Relaxed structures from a DFT study of interstitial O near the interface of amorphous HfO2 on amorphous SiO2

They can include metastable forms and reference structures, such as a clean host or a free molecule. Learned potentials proposed many of the starting structures, and made any amorphous part.

A periodic cell (Hf40O151Si35, charge +1, net moment 1 μB), relaxed in r2SCAN:
226
Lattice="11 0 0 0 11 0 0 0 24.3671" pbc="T T T"
Si 8.027 2.32 0.148
O 7.066 3.661 0.112
Hf 3.256 10.678 0.237
O 0.735 8.627 0.401
O 1.222 3.236 0.555
O 7.052 1.193 0.876
O 9.344 2.76 1.023
Hf 4.309 7.52 0.95
Hf 10.645 4.626 1.068
O 8.77 5.756 1.182
O 6.237 7.958 1.194
Hf 10.795 10.217 1.239
O 1.567 0.203 1.331
O 9.026 8.626 1.373
Hf 7.293 10.013 1.471
O 9.089 0.104 1.945
O 3.915 0.829 1.872
O 3.404 9.208 1.886
Hf 2.209 2.106 2.072
O 0.589 5.92 2.263
O 4.179 3.309 2.444
Hf 5.66 1.896 2.478
O 3.451 6.602 2.554
Hf 7.859 4.931 2.776
O 5.796 10.647 2.813
O 7.393 2.953 2.898
O 0.218 9.032 2.938
O 0.267 1.606 2.973
Hf 9.261 1.875 3.07
O 9.74 4.157 3.147
Hf 1.66 7.549 3.314
O 7.6 9.134 3.309
O 1.689 3.603 3.431
Hf 9.369 8.221 3.432
Hf 3.727 10.429 3.49
O 5.979 5.271 3.614
Hf 3.932 4.916 3.741
O 8.223 6.503 4.032
O 2.703 1.084 4.095
O 8.194 0.557 4.298
Hf 0.315 5.046 4.288
O 5.441 1.527 4.37
O 10.892 7.124 4.518
O 2.819 8.768 4.5
O 2.196 5.941 4.719
Hf 6.658 10.168 4.773
Hf 1.073 2.032 4.946
O 9.928 2.282 5.115
O 6.056 8.225 5.32
O 9.236 9.004 5.345
O 4.643 10.343 5.306
O 3.694 3.674 5.378
Hf 6.586 6.274 5.443
O 0.273 0.164 5.586
O 4.557 6.156 5.593
O 6.702 3.272 5.68
Hf 4.261 1.753 5.95
O 0.987 3.83 5.93
Hf 9.205 0.354 6.043
O 9.986 5.37 5.993
O 7.559 4.353 6.09
Hf 4.125 8.386 6.175
Hf 9.895 7.375 6.377
Hf 2.701 5.13 6.634
O 7.287 10.697 6.629
O 2.286 1.591 6.704
O 5.991 2.731 6.827
Hf 9.633 3.54 6.778
O 7.971 6.845 6.972
O 8.518 1.872 7.189
O 0.558 8.198 7.166
Hf 0.927 10.264 7.216
O 2.853 9.781 7.351
O 3.177 7.017 7.462
O 4.855 0.734 7.614
O 9.882 10.381 7.746
O 5.114 8.802 7.909
O 1.199 5.584 8.034
O 3.427 3.779 8.107
Hf 6.85 1.021 8.171
O 0.047 3.111 8.236
O 5.736 5.804 8.262
Hf 1.923 2.323 8.607
O 8.879 4.299 8.608
O 0.949 0.526 8.77
Hf 1.682 7.507 8.815
Hf 7.762 6.077 8.885
Hf 4.076 10.415 9.001
O 9.791 6.641 9.193
Hf 5.02 4.21 9.425
Hf 10.853 4.786 9.418
Hf 4.921 7.436 9.371
O 6.14 2.479 9.534
O 8.456 1.143 9.636
O 3.371 1.363 9.645
O 6.112 10.54 9.587
O 3.196 8.57 9.656
O 0.458 9.006 9.663
Hf 10.129 10.873 9.744
O 6.969 7.677 9.777
O 3.768 5.897 10.087
O 6.892 4.774 10.292
O 1.411 3.612 10.42
Hf 8.012 3.045 10.453
O 1.041 6.323 10.534
O 9.077 9.351 10.674
Hf 10.402 7.765 10.927
O 9.839 3.848 10.995
Hf 7.073 9.406 10.992
O 10.821 1.01 11.165
O 4.02 3.688 11.178
O 5.128 8.396 11.305
O 3.878 10.621 11.315
Hf 3.959 1.689 11.592
Hf 2.568 5.142 11.582
O 8.969 6.677 11.868
Hf 0.183 2.705 11.99
O 7.343 10.912 12.186
O 7.825 2.48 12.309
Si 4.181 9.337 12.254
O 2.238 1.891 12.514
O 0.339 7.913 12.634
O 5.436 1.614 12.847
Si 7.012 1.256 13.002
O 7.24 8.217 12.962
O 2.899 8.759 13.041
O 1.066 4.388 13.052
O 3.469 6.027 13.096
Si 8.364 7.047 13.295
O 5.216 9.779 13.449
O 0.18 2.03 13.897
O 1.515 10.782 13.855
Si 1.628 1.359 13.973
O 7.669 5.829 14.092
Si 0.012 7.594 14.178
Si 6.205 8.731 14.169
O 9.639 4.168 14.254
O 9.404 7.77 14.317
Si 2.15 9.402 14.349
O 7.447 1.024 14.549
Si 0.227 4.568 14.486
Si 4.333 6.13 14.454
O 5.388 7.388 14.519
O 5.036 4.67 14.623
O 0.389 6.143 14.72
O 2.709 1.834 15.046
O 0.95 8.582 15.031
Si 8.369 4.761 15.101
O 7.153 9.472 15.246
O 3.248 9.656 15.484
O 7.2 3.798 15.707
Si 7.776 10.939 15.687
O 3.487 6.356 15.833
O 0.696 3.9 15.874
Si 5.589 3.908 15.951
O 9.353 0.004 16.103
O 4.937 2.44 16.204
O 9.075 5.48 16.36
Si 3.42 1.96 16.496
O 0.429 1.44 16.895
Si 3.463 10.008 17.035
O 7.078 0.299 17.096
Si 0.954 2.978 17.168
O 5.074 4.785 17.234
O 3.228 0.578 17.293
Si 4.202 6.163 17.285
O 5.01 9.811 17.304
Si 10.079 0.673 17.402
O 2.562 3.019 17.369
O 5.294 7.309 17.599
Si 8.957 5.72 17.941
O 2.591 9.04 17.969
Si 6.27 10.345 18.097
O 9.222 1.825 18.184
O 7.643 6.528 18.264
O 3.078 6.398 18.43
O 10.242 6.561 18.421
O 0.23 3.47 18.534
O 10.357 10.542 18.534
O 7.047 9.008 18.582
O 8.773 4.336 18.74
Si 6.477 7.497 18.677
Si 9.733 3.096 19.056
Si 2.654 7.849 19.064
O 5.927 0.205 19.411
O 1.205 7.712 19.691
Si 10.687 7.241 19.809
Si 9.868 10.179 20.042
O 5.984 7.097 20.17
O 3.683 8.313 20.241
O 9.825 8.57 20.179
O 8.401 10.771 20.37
Si 6.966 0.473 20.609
O 9.651 2.822 20.663
O 7.154 2.063 20.75
O 10.518 6.134 20.993
Si 4.755 7.496 21.143
O 10.908 10.851 21.103
Si 8.319 2.8 21.586
O 3.975 6.205 21.729
O 7.792 4.268 22.003
O 6.288 10.918 21.957
O 5.391 8.444 22.312
O 1.097 7.453 22.487
Si 0.431 0.282 22.561
O 0.988 1.823 22.565
Si 10.727 6.525 22.554
O 5.199 4.133 22.727
O 2.604 4.047 22.767
Si 3.882 5.074 22.896
O 1.746 10.238 22.903
O 8.507 1.987 22.998
O 9.473 7.395 23.046
Si 6.091 9.731 22.998
Si 6.688 4.578 23.154
Si 1.615 8.613 23.445
Si 1.97 2.741 23.49
O 6.756 6.12 23.529
O 10.885 5.296 23.602
O 7.487 9.35 23.757
O 10.436 10.973 23.767
O 3.182 8.551 23.863
O 3.066 1.72 24.113
O 3.912 5.853 24.309
O 5.222 10.286 24.262
Hf 8.052 7.373 24.356

A periodic cell (Hf40O151Si35, charge +2), relaxed in r2SCAN:
226
Lattice="11 0 0 0 11 0 0 0 24.3671" pbc="T T T"
Hf 8.044 7.355 0.011
Si 8.066 2.313 0.144
O 7.061 3.621 0.118
Hf 3.244 10.672 0.227
O 0.772 8.589 0.424
O 1.212 3.245 0.548
O 7.104 1.168 0.871
Hf 4.332 7.524 0.916
O 9.373 2.769 1.036
Hf 10.653 4.636 1.075
O 8.761 5.747 1.237
O 6.255 7.966 1.219
Hf 10.803 10.184 1.217
O 1.559 0.199 1.35
O 9.054 8.613 1.392
Hf 7.332 10.009 1.486
O 3.924 0.819 1.866
O 3.373 9.187 1.893
O 9.141 0.112 1.969
Hf 2.228 2.118 2.044
O 0.603 5.918 2.308
Hf 5.689 1.895 2.426
O 4.201 3.304 2.373
O 3.464 6.613 2.518
Hf 7.854 4.91 2.825
O 5.817 10.632 2.802
O 7.432 2.931 2.898
O 0.235 9.024 2.947
O 0.319 1.647 3.024
Hf 9.303 1.873 3.084
O 9.777 4.157 3.179
Hf 1.714 7.599 3.276
O 7.652 9.149 3.336
O 1.784 3.643 3.394
Hf 9.394 8.194 3.45
Hf 3.756 10.433 3.466
O 5.956 5.263 3.605
Hf 3.88 4.882 3.664
O 2.756 1.103 4.117
O 8.232 6.494 4.068
O 8.241 0.568 4.323
O 5.491 1.554 4.316
Hf 0.327 5.038 4.321
O 10.927 7.101 4.529
O 2.828 8.774 4.495
O 2.181 5.965 4.653
Hf 6.68 10.176 4.778
Hf 1.123 2.013 4.985
O 10.009 2.298 5.173
O 6.071 8.22 5.309
O 4.667 10.359 5.281
O 3.803 3.712 5.36
Hf 6.554 6.263 5.432
O 9.282 8.969 5.373
O 4.519 6.213 5.601
O 0.314 0.166 5.666
O 1.12 3.88 5.847
O 7.637 4.226 5.797
Hf 4.287 1.756 5.883
O 10.039 5.334 5.992
Hf 9.229 0.33 6.07
Hf 4.138 8.411 6.181
Hf 9.879 7.328 6.419
Hf 2.801 5.152 6.633
O 7.302 10.688 6.633
O 2.342 1.68 6.7
O 6.491 3.97 6.71
O 6.04 2.645 6.759
Hf 9.511 3.531 6.795
O 7.938 6.775 6.978
O 8.513 1.841 7.204
O 0.562 8.143 7.172
O 2.85 9.83 7.317
Hf 0.899 10.197 7.288
O 3.199 7.05 7.478
O 4.875 0.744 7.562
O 9.852 10.368 7.781
O 5.111 8.85 7.908
O 1.253 5.565 8.013
O 0.038 3.14 8.147
O 3.472 3.84 8.112
Hf 6.834 1.025 8.193
O 5.709 5.871 8.345
Hf 1.928 2.359 8.599
O 8.826 4.316 8.592
O 0.947 0.566 8.763
Hf 1.699 7.478 8.827
Hf 7.741 6.127 8.946
Hf 4.056 10.461 8.978
O 9.807 6.668 9.096
Hf 10.854 4.792 9.366
Hf 4.901 7.5 9.391
O 6.149 2.545 9.503
Hf 5.004 4.271 9.497
O 3.391 1.418 9.628
O 3.174 8.633 9.637
O 0.464 9.02 9.62
O 6.083 10.594 9.597
O 8.448 1.173 9.655
O 6.963 7.759 9.761
Hf 10.112 10.917 9.767
O 3.717 5.968 10.122
O 6.884 4.82 10.344
O 1.393 3.627 10.389
Hf 7.995 3.08 10.47
O 1.002 6.316 10.505
O 9.085 9.388 10.686
Hf 10.399 7.784 10.89
O 9.837 3.874 10.953
Hf 7.07 9.457 11.005
O 10.826 1.03 11.183
O 3.988 3.734 11.211
O 5.112 8.45 11.301
O 3.838 10.662 11.318
Hf 3.933 1.717 11.602
Hf 2.531 5.18 11.615
O 8.916 6.704 11.755
Hf 0.167 2.737 11.994
O 7.346 10.97 12.176
O 7.832 2.527 12.326
Si 4.161 9.382 12.258
O 2.21 1.937 12.515
O 0.35 7.838 12.591
O 5.431 1.659 12.825
O 7.234 8.256 12.914
Si 7.007 1.302 13.008
O 1.016 4.423 13.065
O 3.413 6.048 13.136
O 2.893 8.786 13.05
Si 8.335 7.049 13.207
O 5.211 9.823 13.438
O 0.154 2.053 13.894
O 1.546 10.814 13.865
Si 1.608 1.392 13.979
O 7.633 5.825 13.981
Si 0.005 7.585 14.149
Si 6.199 8.753 14.136
O 9.392 7.742 14.225
O 9.621 4.237 14.353
O 5.386 7.406 14.443
Si 2.146 9.421 14.366
O 7.432 1.048 14.547
Si 0.216 4.597 14.532
Si 4.327 6.157 14.466
O 5.018 4.693 14.623
O 0.402 6.17 14.774
O 2.694 1.868 15.041
O 0.899 8.625 14.983
Si 8.308 4.855 15.105
O 7.14 9.476 15.22
O 3.231 9.608 15.531
O 7.188 3.83 15.684
Si 7.72 10.951 15.687
O 0.696 3.901 15.901
Si 5.579 3.908 15.938
O 3.566 6.425 15.884
O 4.948 2.431 16.145
O 9.283 10.985 16.141
O 8.838 5.732 16.357
Si 3.44 1.961 16.476
O 0.415 1.411 16.865
O 6.914 0.305 17.036
Si 3.437 9.984 17.082
Si 0.964 2.939 17.171
O 5.049 4.723 17.248
O 3.311 0.571 17.263
Si 4.36 6.198 17.294
Si 10.082 0.629 17.405
O 2.569 2.983 17.375
O 5.647 7.161 17.464
O 4.94 9.643 17.475
Si 8.985 5.736 17.959
O 2.491 9.109 18.043
Si 6.248 10.305 18.096
O 9.224 1.742 18.231
O 10.375 6.437 18.383
O 8.794 4.252 18.543
O 3.332 6.558 18.483
O 7.161 9.028 18.497
O 10.399 10.489 18.515
O 0.253 3.395 18.551
O 7.869 6.566 18.716
Si 6.614 7.517 18.704
Si 9.736 3.059 19.027
Si 2.687 7.914 19.122
O 5.96 0.145 19.435
O 1.269 7.564 19.72
Si 10.733 7.157 19.782
Si 9.906 10.12 20.02
O 5.907 7.247 20.133
O 9.897 8.51 20.131
O 3.616 8.432 20.364
O 8.441 10.704 20.384
Si 7.013 0.421 20.615
O 9.638 2.883 20.645
O 7.188 2.013 20.755
O 10.501 6.091 21
O 10.934 10.81 21.091
Si 4.721 7.557 21.168
Si 8.322 2.802 21.58
O 3.982 6.22 21.716
O 7.756 4.254 22.005
O 6.328 10.889 21.973
O 5.408 8.414 22.384
Si 0.428 0.263 22.548
Si 10.7 6.525 22.546
O 1.07 7.452 22.485
O 0.977 1.809 22.566
O 5.177 4.129 22.744
O 2.587 4.051 22.757
Si 3.867 5.083 22.878
O 1.745 10.23 22.92
O 8.559 2.004 22.998
O 9.445 7.389 23.045
Si 6.105 9.725 23.027
Si 6.67 4.553 23.171
Si 1.619 8.596 23.441
Si 1.955 2.744 23.478
O 10.86 5.315 23.628
O 6.75 6.087 23.587
O 3.189 8.551 23.85
O 7.499 9.348 23.797
O 10.433 10.938 23.756
O 3.042 1.726 24.132
O 3.892 5.863 24.294
O 5.213 10.29 24.273

A periodic cell (Hf40O151Si35, charge -2), relaxed in r2SCAN:
226
Lattice="11 0 0 0 11 0 0 0 24.3671" pbc="T T T"
O 7.003 3.62 0.01
Si 7.98 2.321 0.164
Hf 8.088 7.24 0.151
Hf 3.371 10.748 0.259
O 1.27 3.219 0.49
O 0.778 8.815 0.499
O 7.047 1.205 0.934
O 9.304 2.732 1.032
Hf 4.317 7.534 1.033
O 1.69 0.356 1.178
Hf 10.633 4.559 1.203
O 6.241 7.913 1.183
O 8.707 5.603 1.293
O 9.058 8.586 1.385
Hf 10.891 10.492 1.354
Hf 7.278 9.968 1.491
O 4.049 0.868 1.856
O 9.019 0.024 1.985
O 3.449 9.27 2.002
Hf 2.293 2.171 2.053
O 0.466 6.061 2.325
O 4.196 3.342 2.539
O 3.467 6.622 2.614
Hf 5.678 1.886 2.696
O 0.12 1.365 2.814
O 0.316 9.214 2.927
O 5.906 10.695 2.945
O 7.351 2.979 2.983
Hf 9.192 1.831 3.066
O 1.413 3.545 3.226
O 9.813 4.037 3.17
Hf 7.878 4.963 3.17
Hf 1.729 7.72 3.321
O 7.547 8.927 3.254
Hf 9.482 8.353 3.387
O 6.046 5.637 3.621
Hf 3.827 10.544 3.608
O 2.482 1.019 3.845
Hf 4.024 4.932 3.878
O 8.993 6.495 3.886
O 8.1 0.513 4.318
Hf 0.039 5.336 4.284
O 5.03 1.512 4.522
O 2.002 5.958 4.621
O 2.783 8.84 4.577
O 0.076 7.492 4.65
Hf 1.07 2.111 4.844
Hf 6.804 9.829 4.881
O 9.891 2.218 5.055
O 3.023 3.628 5.247
O 7.969 4.552 5.346
O 9.032 9.134 5.312
O 4.842 10.047 5.255
O 5.378 4.069 5.432
O 0.227 0.199 5.502
O 6.112 7.894 5.472
O 4.237 6.219 5.592
O 0.57 3.916 5.729
Hf 6.372 5.85 5.85
Hf 9.165 0.423 6.023
Hf 4.158 8.302 6.137
Hf 4.465 2.469 6.222
O 10.153 5.681 6.185
Hf 9.835 7.592 6.408
Hf 9.46 3.699 6.526
O 2.185 1.592 6.647
Hf 2.49 5.231 6.566
O 7.31 10.69 6.716
O 7.994 6.835 7.04
O 8.417 1.973 7.094
Hf 0.98 10.383 7.103
O 0.531 8.314 7.252
O 2.856 9.78 7.309
O 4.873 0.709 7.459
O 3.149 7.022 7.544
O 5.926 2.942 7.726
O 9.909 10.383 7.696
O 3.359 3.774 7.88
O 5.108 8.77 7.894
O 1.152 5.642 8.044
O 5.79 5.77 8.047
Hf 6.797 1.064 8.139
O 0.042 3.135 8.092
O 8.875 4.345 8.434
Hf 1.861 2.292 8.511
O 0.92 0.508 8.762
Hf 1.647 7.565 8.835
Hf 4.09 10.441 8.839
Hf 7.79 6.073 8.881
Hf 5.095 4.023 9.264
Hf 10.792 4.729 9.308
O 9.754 6.619 9.282
Hf 4.861 7.405 9.324
O 3.372 1.36 9.51
O 6.118 10.509 9.524
O 8.42 1.157 9.601
O 3.188 8.587 9.666
Hf 10.125 10.792 9.697
O 6.898 7.606 9.81
O 0.411 9.023 9.791
O 3.784 5.826 9.974
O 6.877 4.638 10.14
O 5.944 2.236 10.169
O 1.374 3.615 10.329
O 1.034 6.332 10.518
Hf 7.955 2.907 10.565
O 9.011 9.298 10.644
O 9.806 3.762 10.924
Hf 7.014 9.396 10.929
Hf 10.373 7.717 10.959
O 10.739 0.96 11.136
O 3.957 3.678 11.062
O 5.109 8.365 11.298
O 3.927 10.644 11.274
Hf 4.217 1.705 11.412
Hf 2.571 5.112 11.455
Hf 0.248 2.653 11.882
O 8.962 6.639 11.974
Si 4.164 9.348 12.195
O 7.254 10.893 12.172
O 2.335 1.872 12.333
O 7.848 2.428 12.442
O 0.337 7.894 12.652
O 5.408 1.61 12.985
O 1.005 4.381 13.001
O 3.445 5.943 13.043
O 7.242 8.227 13.01
O 2.885 8.743 12.985
Si 6.969 1.203 13.06
Si 8.367 7.079 13.378
O 5.165 9.754 13.445
Si 1.802 1.432 13.825
O 0.289 1.957 13.781
O 1.861 10.858 14.03
O 7.68 5.884 14.226
Si 0.029 7.606 14.192
Si 6.135 8.69 14.156
O 9.619 4.165 14.285
Si 0.218 4.564 14.443
Si 4.301 6.06 14.391
O 5.337 7.325 14.443
O 9.426 7.814 14.379
Si 2.263 9.358 14.363
O 7.441 0.918 14.59
O 5.051 4.627 14.612
O 0.386 6.141 14.733
O 2.776 2.137 14.891
O 0.971 8.633 14.999
Si 8.386 4.765 15.166
O 7.013 9.395 15.326
O 3.381 9.325 15.532
O 7.207 3.799 15.757
O 0.681 3.865 15.83
O 3.463 6.29 15.782
Si 7.663 10.851 15.756
Si 5.59 3.899 15.96
O 9.222 10.878 16.238
O 4.942 2.436 16.25
Si 3.392 1.987 16.37
O 9.119 5.434 16.441
O 3.117 0.51 16.935
O 0.326 1.4 16.855
Si 3.381 9.933 17.022
O 6.877 0.282 17.1
Si 0.897 2.923 17.115
O 5.054 4.787 17.23
Si 4.211 6.185 17.222
Si 10.025 0.613 17.449
O 2.503 2.919 17.358
O 5.353 7.307 17.459
O 4.815 9.802 17.666
Si 8.956 5.68 18.018
O 2.395 9.076 17.969
O 9.169 1.766 18.234
Si 6.194 10.344 18.203
O 7.65 6.52 18.291
O 3.114 6.479 18.376
O 0.175 3.432 18.48
O 7.045 9.008 18.546
O 10.236 6.49 18.553
Si 6.462 7.498 18.621
O 10.385 10.521 18.593
O 8.726 4.286 18.788
Si 9.706 3.051 19.077
Si 2.618 7.886 19.057
O 5.96 0.189 19.538
O 1.229 7.62 19.762
Si 10.704 7.187 19.931
O 5.901 7.108 20.087
Si 9.91 10.155 20.111
O 3.668 8.394 20.19
O 9.87 8.546 20.244
O 8.431 10.723 20.416
Si 7.028 0.465 20.706
O 9.697 2.8 20.684
O 7.222 2.055 20.756
O 10.56 6.115 21.133
Si 4.725 7.563 21.11
O 10.941 10.852 21.144
Si 8.364 2.801 21.623
O 3.921 6.301 21.713
O 7.828 4.277 21.967
O 6.379 10.952 22.074
O 5.403 8.519 22.23
O 1.087 1.837 22.505
Si 0.501 0.31 22.594
O 5.208 4.229 22.604
O 1.1 7.475 22.645
O 2.629 4.104 22.735
Si 10.742 6.525 22.708
Si 3.892 5.145 22.875
O 1.798 10.253 22.887
O 8.522 1.979 23.017
Si 6.174 9.692 23.045
Si 6.699 4.6 23.105
O 9.467 7.372 23.143
Si 2.053 2.758 23.455
O 6.787 6.138 23.471
Si 1.635 8.684 23.547
O 10.887 5.286 23.733
O 10.5 0.079 23.805
O 7.543 9.263 23.777
O 3.213 8.597 23.943
O 3.219 1.76 23.991
O 3.946 5.9 24.297
O 5.328 10.227 24.333

A periodic cell (Hf40O151Si35, charge -2), relaxed in r2SCAN:
226
Lattice="11 0 0 0 11 0 0 0 24.3671" pbc="T T T"
Hf 8.041 7.668 0.042
Si 8.041 2.487 0.239
O 7.315 3.968 0.184
Hf 3.388 10.613 0.349
O 1.349 3.22 0.422
O 6.928 1.454 0.849
O 6.266 8.351 0.973
O 1.097 8.6 0.965
O 9.409 2.766 1.099
Hf 4.539 7.327 1.094
Hf 10.847 4.378 1.266
O 9.052 9.049 1.255
O 1.694 0.29 1.405
Hf 7.183 10.278 1.389
Hf 10.736 10.577 1.609
O 8.522 6.572 1.744
O 4.053 0.911 1.898
O 3.799 9.311 1.923
O 8.856 0.352 1.96
Hf 2.405 2.186 1.979
O 0.59 5.931 2.236
O 5.664 5.886 2.208
O 4.07 3.404 2.538
O 3.275 6.764 2.561
Hf 5.625 2.011 2.763
O 7.306 3.124 2.895
Hf 7.493 5.209 2.931
O 5.89 10.918 2.967
O 10.935 1.164 3.079
O 1.101 3.442 3.065
O 9.575 4.335 3.068
Hf 1.434 7.677 3.109
Hf 9.119 8.128 3.146
O 7.408 9.101 3.134
O 10.94 9.178 3.062
Hf 9.091 2.013 3.172
Hf 3.684 10.509 3.515
Hf 4.21 5.222 3.649
O 2.525 1.172 3.877
Hf 0.165 5.037 4.278
O 10.671 7.107 4.272
O 8.055 0.67 4.363
O 6.108 4.856 4.426
O 8.056 6.559 4.397
O 2.609 8.879 4.379
O 1.95 6.025 4.61
O 5.266 1.78 4.665
Hf 6.691 9.997 4.798
Hf 0.966 1.936 4.865
O 9.85 2.437 5.144
O 8.971 9.113 5.174
O 4.673 10.19 5.181
O 3.704 3.916 5.275
O 4.359 6.375 5.439
O 6.035 8.159 5.434
O 0.15 0.198 5.674
O 1.088 3.829 5.667
Hf 6.487 6.208 5.883
O 10.041 5.371 6.005
Hf 4.02 8.386 6.045
Hf 9.07 0.364 6.057
Hf 9.661 7.432 6.114
Hf 4.293 2.246 6.316
Hf 2.568 5.177 6.434
O 2.279 1.62 6.579
O 7.202 10.67 6.676
Hf 9.276 3.61 6.832
O 7.634 4.728 6.825
O 0.344 8.072 7.046
O 7.992 7.183 7.15
O 8.305 1.867 7.161
Hf 0.733 10.1 7.2
O 3.003 7.021 7.324
O 2.676 9.71 7.332
O 4.768 0.543 7.51
O 5.764 2.846 7.595
O 9.708 10.288 7.722
O 4.974 8.69 7.846
O 3.293 3.672 7.899
O 10.991 3.1 8.045
O 1.151 5.489 8.03
O 5.641 5.81 8.028
Hf 6.655 0.973 8.187
Hf 1.8 2.22 8.48
O 0.768 0.471 8.673
Hf 7.767 5.87 8.716
Hf 1.592 7.401 8.705
O 8.909 4.095 8.838
Hf 3.956 10.278 8.9
Hf 5.016 3.978 9.202
O 9.716 6.425 9.329
Hf 4.873 7.313 9.302
Hf 10.845 4.645 9.425
O 3.246 1.216 9.513
O 0.366 8.913 9.537
O 6.04 10.369 9.518
O 8.389 1.104 9.617
O 3.123 8.421 9.629
Hf 10.009 10.776 9.704
O 6.896 7.443 9.771
O 3.746 5.736 9.92
O 5.91 2.139 10.038
O 6.776 4.571 10.086
O 1.398 3.479 10.329
Hf 7.992 2.922 10.508
O 1.041 6.233 10.514
O 9.019 9.203 10.616
Hf 10.382 7.652 10.882
Hf 7.008 9.233 10.876
O 3.973 3.585 11.023
O 9.874 3.62 11.074
O 10.79 0.794 11.168
O 5.096 8.273 11.3
O 3.875 10.527 11.279
Hf 4.231 1.605 11.355
Hf 2.586 5.014 11.441
Hf 0.303 2.487 11.929
O 9.083 6.556 12.008
O 7.263 10.791 12.049
Si 4.192 9.266 12.226
O 2.411 1.808 12.37
O 7.824 2.364 12.372
O 0.365 7.99 12.558
O 5.428 1.479 12.916
O 7.28 8.129 12.938
Si 7.003 1.096 12.953
O 1.036 4.274 12.992
O 3.472 5.853 13.011
O 2.975 8.644 13.101
Si 8.45 7.045 13.375
O 5.232 9.69 13.44
O 0.369 1.81 13.826
Si 1.916 1.39 13.88
Si 0.091 7.644 14.097
Si 6.198 8.594 14.109
O 2.112 10.835 14.128
O 9.64 4.129 14.315
O 7.752 5.894 14.274
O 9.492 7.852 14.336
O 7.569 0.778 14.448
Si 0.239 4.557 14.406
Si 4.313 6.006 14.366
O 5.37 7.25 14.397
Si 2.393 9.309 14.471
O 5.061 4.584 14.635
O 0.416 6.147 14.587
O 2.825 2.2 14.93
O 1.031 8.617 14.981
Si 8.428 4.753 15.209
O 7.128 9.252 15.259
O 3.461 6.293 15.74
O 3.455 9.257 15.703
Si 7.647 10.764 15.673
O 7.224 3.817 15.809
O 0.713 3.893 15.809
Si 5.605 3.935 16.019
Si 3.379 2.023 16.431
O 4.923 2.506 16.387
O 9.105 10.864 16.407
O 9.182 5.405 16.485
O 6.571 0.209 16.78
O 3.091 0.521 16.926
O 0.224 1.446 16.884
Si 0.839 2.959 17.112
O 5.096 4.906 17.24
Si 4.201 6.273 17.189
Si 3.348 9.957 17.16
O 2.435 2.91 17.414
O 5.298 7.451 17.411
Si 9.96 0.65 17.547
Si 8.91 5.721 18.038
O 4.666 9.921 18.048
O 2.298 9.112 18.056
Si 6.155 10.463 18.13
O 7.624 6.636 18.152
O 9.098 1.808 18.324
O 3.09 6.536 18.34
O 0.082 3.521 18.439
Si 6.448 7.619 18.546
O 7.03 9.138 18.481
O 10.175 6.484 18.663
O 10.408 10.61 18.713
O 8.618 4.344 18.833
Si 9.645 3.133 19.103
Si 2.568 7.891 19.104
O 6.264 0.558 19.269
O 1.199 7.583 19.838
O 5.923 7.213 20.021
Si 10.665 7.191 20.023
Si 9.936 10.174 20.218
O 3.61 8.348 20.258
O 9.826 8.56 20.278
O 8.504 10.838 20.547
Si 7.104 0.637 20.624
O 9.741 2.934 20.72
O 7.282 2.214 20.848
Si 4.758 7.57 21.104
O 10.565 6.142 21.254
O 0.004 10.707 21.309
Si 8.43 2.961 21.692
O 4.086 6.22 21.694
O 6.187 0.008 21.766
O 7.924 4.452 22.039
O 5.419 8.559 22.205
O 1.181 1.677 22.56
O 2.768 3.973 22.648
Si 0.538 0.171 22.766
O 5.374 4.228 22.768
Si 10.721 6.501 22.841
Si 3.985 5.081 22.873
O 1.153 7.315 22.948
Si 6.112 9.866 22.886
O 8.569 2.148 23.091
Si 6.83 4.779 23.209
O 9.562 7.527 23.191
O 1.772 10.076 23.175
Si 2.145 2.678 23.419
O 6.817 6.329 23.536
O 7.552 9.585 23.57
O 10.659 5.229 23.843
Si 1.748 8.484 23.863
O 10.533 0.039 23.981
O 3.357 8.475 24.021
O 3.226 1.734 24.146
O 5.293 10.527 24.119
O 3.882 5.819 24.282
